Computed values

α-PbO₂-type TiO₂ with 3 P and 1 Li both substituting for Ti per 16 formula units (lowest in energy of the arrangements tried, cell shape and volume relaxed, space group P1) was studied in r2SCAN+rVV10 (remark: not checked against measurements; the α-PbO2-type cell is partly reconstructed; the α-PbO2-type cell's phonons weren't tested), where its smallest of the lattice parameters a, b and c equals 4.560 Å, its length of the intermediate cell axis equals 4.756 Å, its length of the longest unit-cell vector equals 5.695 Å, its volume per formula unit equals 30.77 Å3 and its maximum ionic displacement relative to the ideal sites equals 0.72 Å. Within r2SCAN+rVV10, anatase TiO2 with 4 Zn for Ti and 8 Sb for Ti in 12 formula units (lowest arrangement found, stress-free, space group Cm) (remark: not checked against measurements) is found to have a smallest of the lattice parameters a, b and c of 3.921 Å, a length of the intermediate cell axis of 3.942 Å, a length of the longest unit-cell vector of 9.805 Å, a volume per formula unit of 37.90 Å3 and a maximum ionic displacement relative to the ideal sites of 0.17 Å. an anatase cell of 16 TiO₂ units with indium replacing 1 of the titanium atoms and 1 H in the interstices (min-energy config. found, stress = 0, SG Pm) was studied in r2SCAN+rVV10 (remark: not checked against measurements), where its smallest of the lattice parameters a, b and c equals 3.780 Å, its length of the intermediate cell axis equals 3.814 Å, its length of the longest unit-cell vector equals 9.623 Å, its volume per formula unit equals 34.68 Å3 and its maximum ionic displacement relative to the ideal sites equals 0.44 Å. anatase TiO₂ with 3 Ti replaced by B plus 1 B interstitial per 16 f.u. (lowest in energy of the arrangements tried, cell shape and volume relaxed, space group P1) was studied in r2SCAN+rVV10 (remark: not checked against measurements), where its smallest of the lattice parameters a, b and c equals 3.801 Å, its length of the intermediate cell axis equals 3.817 Å, its length of the longest unit-cell vector equals 9.288 Å, its volume per formula unit equals 33.66 Å3 and its maximum ionic displacement relative to the ideal sites equals 1.11 Å.